Task: estimate the HSE06 result for C on Si's site with added H near the interface of nitrided SiO2 on 4H-SiC(11-20) (4H-SiC side, 2.3 Å from interface no. 1) (remark: one site in one model; the passivant doesn't stay bonded at the defect).
Answer: net spin moment (charge state 0) 1 μB and largest Hirshfeld spin of one atom, on C (charge state 0) 0.47 μB

Q: What does HSE06 give for the H-decorated V_O near the interface between the (001) face of monoclinic HfO₂ and amorphous SiO₂ (z = 6.2 Å into amorphous SiO₂, with z = 0 at interface 1) (remark: one site in one model)?
A: The net spin moment (charge state -1) is 0.00 μB, the length of the H atom's shortest bond, to Si (charge state -1) is 1.456 Å and the intrinsic atomic orbital (IAO) charge of the H atom (charge state -1) is -0.18 e.